Computed values

r2SCAN meta-GGA run on Pt2Ge (P31m), Cu substituting for Ge (site 1 of 2), 1 in 9 finished: a-axis length = 6.757 Å, cell length c = 3.511 Å, mean dopant-site bond length (CN = 9) = 2.617 Å, relative change in volume per atom = -0.486 %